First-principles data

When Y5RhAu4 [P4/mmm] is calculated with PET-MAD-S 1.6 (machine-learned potential), the formation enthalpy is -0.92 eV per atom. We ran r²SCAN on Cu4SnSiSe2Te4 [Cm] and found that its formation enthalpy is -0.18 eV per atom.